At the DFT-r2SCAN level, tetragonal Ba₂Pd₄AuSb₃ in P4̄m2, no. 115 shows an imaginary dielectric function ε2 (interband only) at 3 eV of 8.0 and an imaginary dielectric function ε2 (interband only) at 5 eV of 6.7.
According to DFT-r2SCAN, orthorhombic CaNiIn₄ in Cmcm, no. 63 has an imaginary dielectric function ε2 (interband only) at 3 eV of 14 and an imaginary dielectric function ε2 (interband only) at 5 eV of 5.4.